Computed values

| Crystal | Space group | Functional | Calculated energy band gap [eV] |
|---|---|---|---|
| TlNO3 | R3m | TASK | 4.13 |